Computed values

cesium iridium oxide (Cs3IrO4) (space group I4/mmm), oxygen-site chlorine, 1 out of 16 / r2SCAN+D3(BJ)-ATM / substitution energy: -0.15 eV
potassium scandium tantalum oxide (K3ScTa2O9) (space group P-3m1), tantalum-site zirconium, 1 out of 6 / PET-OMAD-S (machine-learned potential) / substitution energy: 1.71 eV